At the PET-OMat-S (machine-learned potential) level, tetragonal LiCo5 (P4/mmm) shows a GH of 59.15 GPa, a VRH Young's modulus of 149.7 GPa, a C11 of 252.9 GPa, a C12 of 24.99 GPa, a C13 of 77.08 GPa and a C33 of 121.7 GPa.
At the PET-OMat-S (machine-learned potential) level, CaMgZn (I4mm) shows a GH of 20.03 GPa, a VRH Young's modulus of 49.45 GPa, a C11 of 50.94 GPa, a C12 of 17.05 GPa, a C13 of 24.47 GPa and a C33 of 45.44 GPa.